With PBEsol + defect scattering theory, we obtain for interstitial N next to a vacancy of Ru in RuAl (Pm-3m) (remark: not checked against measurements) a residual resistivity per atomic percent in the dilute limit of 10.1 μΩ cm per at.%.